Calculations on Ru substituting for Si at the (011) twin boundary in C54 TiSi2 (0.88 solute atoms per nm², with a the shortest axis and c the longest) with GGA-PBEsol (remark: not checked against measurements) yield a most-stable-site segregation energy, bulk TiSi$_{2}$ same-site reference, negative when bound of -0.58 eV.